First-principles data

Sn3Ge2Si7 (P3m1)
functional: r²SCAN
directionally averaged hole effective mass (harmonic mean): 0.133 m₀

SiO2 (silica) (P212121)
functional: HLE17
directionally averaged hole effective mass (harmonic mean): 2.082 m₀

CdTa2O6 (cadmium metatantalate) (C2/m)
functional: HSE
remark: doubtful
directionally averaged hole effective mass (harmonic mean): 1.185 m₀

AuS2Cl (C2221), -0.5% uniaxial strain along [100]
functional: r²SCAN
directionally averaged hole effective mass (harmonic mean): 1.504 m₀

B6NP5 (Pmm2), -1.5% biaxial strain in the (001) plane
functional: GFN1-xTB (tight binding)
directionally averaged hole effective mass (harmonic mean): 0.276 m₀
strain energy: 5.917 meV per atom
mean in-plane normal stress in the tension-positive convention: -5.931 GPa

Sr2NF (strontium nitride fluoride) (Fd-3m)
functional: vdW-DF-cx
remark: doubtful
directionally averaged hole effective mass (harmonic mean): 5.186 m₀

ZnO (zinc oxide) (R3m), -2% biaxial strain parallel to (10-10)
functional: GGA-PBEsol
directionally averaged hole effective mass (harmonic mean): 0.378 m₀
strain energy: 5.671 meV per atom
mean in-plane normal stress in the tension-positive convention: -3.616 GPa
experiment: unstrained ZnO (wurtzite, P63mc): hole mass 0.59 m_e (single value)

InGa3P4 (P3m1)
functional: GAM
directionally averaged hole effective mass (harmonic mean): 0.352 m₀

Ga7P3As3Sb (Imm2)
functional: TM
directionally averaged hole effective mass (harmonic mean): 0.171 m₀

CuNbO3 (R-3)
functional: GGA-PBEsol
remark: doubtful
directionally averaged hole effective mass (harmonic mean): 3.878 m₀

Pb4S2SeTe (I-42m)
functional: MS0
remark: doubtful
directionally averaged hole effective mass (harmonic mean): 0.569 m₀

C12H16ZnN2S8 (C2/m)
functional: rVV10
remark: doubtful
directionally averaged hole effective mass (harmonic mean): 1.930 m₀

C8H6Cl4 (P-1)
functional: r2SCAN+D4
remark: doubtful
directionally averaged hole effective mass (harmonic mean): 4.767 m₀

C4H3OsO4P (Cc)
functional: GGA-PBEsol
remark: doubtful
directionally averaged hole effective mass (harmonic mean): 8.268 m₀

RbLiMoO4 (rubidium lithium molybdate) (P63)
functional: GGA-PBEsol
remark: doubtful
directionally averaged hole effective mass (harmonic mean): 5.231 m₀

Zn3HgSe4 (Pmm2)
functional: HSEsol
remark: doubtful
directionally averaged hole effective mass (harmonic mean): 0.273 m₀

PN2Cl5 (P1)
functional: r2SCAN+D3(BJ)
remark: doubtful
directionally averaged hole effective mass (harmonic mean): 5.075 m₀

C4H3N3 (Pc), +1.5% uniaxial strain parallel to [001]
functional: r2SCAN+D3(BJ)
remark: doubtful
directionally averaged hole effective mass (harmonic mean): 5.421 m₀

Cs2KRbMg2Cd2Sb4 (Fmm2)
functional: GGA-PBEsol
remark: doubtful: the gap is so narrow that the bands may be inverted
directionally averaged hole effective mass (harmonic mean): 0.368 m₀

chalcopyrite CdSnP2 (I-42d), +2% biaxial strain in the (100) plane
functional: TASK
directionally averaged hole effective mass (harmonic mean): 0.212 m₀

chalcopyrite cadmium silicon phosphide, -0.8% uniaxial strain parallel to [110]
functional: GLLB-SC
directionally averaged hole effective mass (harmonic mean): 0.333 m₀
experiment: unstrained CdSiP2 (chalcopyrite, I-42d): hole mass 0.7 m_e

Li2GeF6 (R3)
functional: GGA-PBEsol
remark: doubtful
directionally averaged hole effective mass (harmonic mean): 7.377 m₀

CaPO3 (R-3)
functional: GGA-PBEsol
directionally averaged hole effective mass (harmonic mean): 1.022 m₀
G_VRH: 48.68 GPa
E_VRH: 133.9 GPa
elastic stiffness constant C11: 276.4 GPa
elastic stiffness constant C12: 158.9 GPa

tetragonal calcium titanate, -0.75% uniaxial strain parallel to [110]
functional: r2SCAN+D3(BJ)
remark: doubtful
directionally averaged hole effective mass (harmonic mean): 1.917 m₀

C4O2Se4 (P21/c), -0.75% biaxial strain parallel to (010)
functional: rVV10
remark: doubtful
directionally averaged hole effective mass (harmonic mean): 2.440 m₀

Tl2NbO3F (I4mm)
functional: GGA-PBEsol
directionally averaged hole effective mass (harmonic mean): 0.887 m₀

BaCa2CdSi2O8 (P-3m1)
functional: r²SCAN
remark: doubtful
directionally averaged hole effective mass (harmonic mean): 2.682 m₀

C4H5NO3 (P212121), P = 3 GPa
functional: rVV10
remark: doubtful
directionally averaged hole effective mass (harmonic mean): 8.408 m₀

HgO (mercuric oxide) (P3221), +1.5% biaxial strain parallel to (10-10)
functional: r2SCAN+D3(BJ)
remark: doubtful
directionally averaged hole effective mass (harmonic mean): 1.596 m₀

LaOBr (lanthanum oxybromide) (P4/nmm)
functional: r2SCAN+D3(BJ)
directionally averaged hole effective mass (harmonic mean): 0.768 m₀

C9H6FNO3Se (P-1), on the lattice of C9H6FNO3S
functional: r2SCAN+D3(BJ)
remark: doubtful: two programs disagree under rVV10
directionally averaged hole effective mass (harmonic mean): 3.398 m₀

SrSiV2O8 (P-3m1)
functional: r²SCAN
remark: doubtful: the cell's symmetry or starting geometry may have kept it from a lower structure
directionally averaged hole effective mass (harmonic mean): 1.790 m₀